First-principles data

Q: What does harmonic transition-state theory on rev-vdW-DF2 give for the reaction dmbd* → CH3C(CH2)C(CH2)CH2* + H* on Ru(10-15) (dmbd: 2,3-dimethylbutadiene) (remark: this method missed its lab check on barriers)?
A: The base-10 logarithm of the forward reaction rate constant in s⁻¹ at 200 °C is 8.1, the base-10 logarithm of the forward reaction rate constant in s⁻¹ at 300 °C is 8.9, the base-10 logarithm of the forward reaction rate constant in s⁻¹ at 400 °C is 9.5, the log10(k_rev/s⁻¹) at 300 °C, per site at unit coverages is 6.4 and the log10 γ at 300 °C, γ = reaction probability per gas-surface collision is 0.0.

Q: What does harmonic transition-state theory on r²SCAN+rVV10//rev-vdW-DF2 give for the reaction BOC(CF3)(CHC(CF3)(O))* → hfac* + B* on Rh(211) (hfac: hexafluoroacetylacetonate) (remark: the same calculation in rev-vdW-DF2 missed its lab check on barriers; the barrier may be too low, as DFT didn't follow the whole path; the slab's lower magnetic state isn't used)?
A: The base-10 logarithm of the forward reaction rate constant in s⁻¹ at 200 °C is -2.6, the base-10 logarithm of the forward reaction rate constant in s⁻¹ at 300 °C is 0.2, the base-10 logarithm of the forward reaction rate constant in s⁻¹ at 400 °C is 2.2 and the log10(k_rev/s⁻¹) at 300 °C, per site at unit coverages is 3.9.

Q: What does harmonic transition-state theory on RPBE//rev-vdW-DF2 give for the reaction chain-C6* → CCCC* + C2* on Mo(321) (chain-C6: a chain of bare carbon atoms) (remark: further bonds break past the saddle)?
A: The base-10 logarithm of the forward reaction rate constant in s⁻¹ at 200 °C is 8.3, the base-10 logarithm of the forward reaction rate constant in s⁻¹ at 300 °C is 9.2, the base-10 logarithm of the forward reaction rate constant in s⁻¹ at 400 °C is 9.8 and the log10(k_rev/s⁻¹) at 300 °C, per site at unit coverages is 3.0.

Q: What does harmonic transition-state theory on RPBE//rev-vdW-DF2 give for the step in which adsorbed Ir(CH2CHCH2)(CO)3 and adsorbed O react to give adsorbed Ir(CO)3 and adsorbed CH2CH(CH2)O on Ir(111) (remark: a bond is so stretched that an adsorbate may be little more than its pieces; a ligand is bound by another atom than usual; the saddle is only one stage's, and another may be higher; the barrier may be far too high, as the path may not begin at the reactant's lowest pose; DFT didn't follow the whole path)?
A: The common logarithm of the rate constant of the forward reaction in s⁻¹ per site, at 200 °C and unit coverages is -15.5, the common logarithm of the rate constant of the forward reaction in s⁻¹ per site, at 300 °C and unit coverages is -10.6 and the common logarithm of the rate constant of the forward reaction in s⁻¹ per site, at 400 °C and unit coverages is -7.1.